Q: What does r²SCAN give for a 2D sheet of Se6Sn2Ta [C2/m] (1 layer thick) (remark: doubtful: it includes the strain energy of another functional's geometry)?
A: The formation energy is -0.54 eV/atom.

Q: What does GGA-PBEsol give for AlCr5 (110) [P4/mmm] (6.1 Å thick film) (remark: doubtful)?
A: The density of states within about 0.2 eV of the Fermi level is 1.128 states/eV per atom, the spin polarisation near the Fermi level is 11.08 % and the largest spin moment on one atom is 1.771 μB.

Task: estimate the rev-vdW-DF2 result for a 2D sheet of Se5TaTeZr2 [Cm] (1 layer thick).
Answer: density of states within about 0.2 eV of the Fermi level 0.396 states/eV per atom

Task: estimate the GGA-PBEsol result for Au2CuSc3 (101) [P4/mmm] (12.6 Å thick film).
Answer: density of states within about 0.2 eV of the Fermi level 0.698 states/eV per atom

Q: What does HSE06 give for Ba substituting for Sr in Sr2PdGa10 [I4/mmm] (1 in 4)?
A: The substitution energy is -0.15 eV.

Q: What does r²SCAN give for Fr2I5Tl3 (010) [C2/m] (5.1 Å thick film)?
A: The surface energy is 0.11 J/m2.

Q: What does GGA-PBEsol give for GaRh5Y6 (001) [Immm] (21.7 Å thick film)?
A: The surface energy is 1.31 J/m2.

Task: estimate the GGA-PBEsol result for a neutral native phosphorus interstitial (P_{i}) in In3P2Sb [P3m1] (supercell of 48 atoms) (remark: doubtful: the moment doesn't fit the electron count, so bands are partly filled on this k-mesh).
Answer: calculated gap between filled and empty levels 0.000 eV

Task: estimate the OFR2 result for Co5Ni3Ru2 [P3m1] (remark: doubtful: it includes the strain energy of another functional's geometry).
Answer: formation energy 0.11 eV/atom

Q: What does HSE06 give for a neutral Al vacancy (next to 9 Al and 2 Ru) in RuRhAl12 [Amm2] (28-atom cell, from the pure elements) (remark: doubtful: it includes the strain energy of another functional's geometry)?
A: The formation energy is 0.92 eV.

Task: estimate the GGA-PBEsol result for MoSi2-type PdTi2 (101) (5.9 Å thick film).
Answer: density of states within about 0.2 eV of the Fermi level 1.341 states/eV per atom

Q: What does optPBE-vdW give for a neutral copper antisite on the indium site (CuIn) in AgCu3In [P-1] (30-atom simulation cell, with respect to the elemental phases) (remark: doubtful: it includes the strain energy of another functional's geometry)?
A: The formation energy is -0.31 eV.

Q: What does optPBE-vdW give for V substituting for Ru in hcp Ru [P63/mmc] (1 in 36) (remark: doubtful: it includes the strain energy of another functional's geometry)?
A: The substitution energy is -0.62 eV.

Task: estimate the r2SCAN+D3(BJ)-ATM+SOC result for a neutral Cu vacancy in Ca5Cu2Cd [I4/mcm] (32-atom cell).
Answer: density of states within about 0.4 eV of the Fermi level 0.703 states/eV per atom

Task: estimate the r²SCAN result for Fr2MgSSe [Ima2].
Answer: mean electron effective mass 0.24 m_e

Task: estimate the HISS result for Cd4HgS3Te2 (010) [Cm] (6.5 Å thick film).
Answer: electron affinity 3.66 eV